Within r2SCAN+rVV10, a C atom (in CF; bonded to F, and to 2 Si and 2 Co of the surface) of reacted CF2 (split into CF (on Co and Si) and F (on Si)) on clean CoSi2(111) surface with Si–Co–Si trilayer termination (areal coverage of 0.91 per square nanometer) (remark: other products may be lower) is found to have an interatomic distance between bonded C and F atoms of 1.40 Å, a minimum C–Si bond distance to the substrate of 1.83 Å, a longest adsorbate–surface C–Si bond of 2.06 Å, a minimum C–Co bond distance to the substrate of 1.96 Å, a longest adsorbate–surface C–Co bond of 2.04 Å and a z − z(top heavy atom of the adsorbate-free surface) of 0.3 Å.
non-crystalline In-Nb oxide with In and Nb in a 5:1 molar ratio was studied in r2SCAN (remark: a learned potential made the glass; not checked against measurements), where its average Bader charge on In atoms equals 1.95 e, its average Bader charge on Nb atoms equals 2.82 e and its average Bader charge on O atoms equals -1.26 e.